Computed values

a-ZnInOx (Zn:In = 53:47) was studied in r2SCAN+rVV10 (remark: a learned potential made the glass), where its electronic dielectric constant equals 4.54 and its static permittivity εs equals 14.4. Feᵢ in a-O-Si (33.3 at.% Si, balance O) (mean of the individual site values) was studied in HSE (remark: this method failed its lab check; a learned potential made the glass; HSE06 spreads holes too much in silica), where its double donor level (+2/+1) above Ev equals 3.14 eV, its double donor level (+2/+1) below Ec equals 4.35 eV, its donor level (+1/0) above Ev equals 4.65 eV and its donor level (+1/0) below Ec equals 2.84 eV.